DFT results

Within r2SCAN+D3(BJ), SeTe2 in P1 (-0.5% biaxial strain in the (001) plane) is found to have an E_strain of 0.348 meV atom⁻¹ and a mean biaxial stress (tension positive) of -0.366 GPa. Al4P2AsSb in Amm2, #38 (-1.5% biaxial strain in the (001) plane) was studied in N12, where its E_strain equals 4.289 meV atom⁻¹ and its mean biaxial stress (tension positive) equals -1.866 GPa. chalcopyrite CuAlSe2 (+2% biaxial strain in the (100) plane) was studied in PBEsol, where its E_strain equals 4.373 meV atom⁻¹ and its mean biaxial stress (tension positive) equals 1.627 GPa. Within PET-OMat-S (machine-learned potential), Rh2PdZn3 in P4/mmm, #123 (+1% biaxial strain in the (100) plane, other dimensions held) is found to have an E_strain of 2.869 meV atom⁻¹ and a mean biaxial stress (tension positive) of 3.214 GPa. Within GFN1-xTB (tight binding), TiMo3S2Se6 in P3m1, #156 (-4.5% biaxial strain in the (0001) plane) (remark: doubtful: it relaxed to a cell whose proportions differ from the given one's by over 8%) is found to have an E_strain of 40.11 meV atom⁻¹ and a mean biaxial stress (tension positive) of -7.906 GPa. MgCdPt2In2 in P-4m2, #115 (-2% biaxial strain in the (001) plane) was studied in HSEsol (remark: doubtful), where its E_strain equals 1.670 meV atom⁻¹. Within PET-MAD-S 1.6+D3(BJ) (machine-learned potential), La3CuSnSe7 in P6_3, #173 (-1.5% uniaxial strain along [11-20]) is found to have an E_strain of 1.071 meV atom⁻¹ and a uniaxial tensile stress (negative in compression) of -0.864 GPa. Within PET-MAD-S 1.6 (machine-learned potential), zircon-type LuVO4 (+2% uniaxial strain along [110]) is found to have an E_strain of 1.123 meV atom⁻¹ and a uniaxial tensile stress (negative in compression) of 1.410 GPa.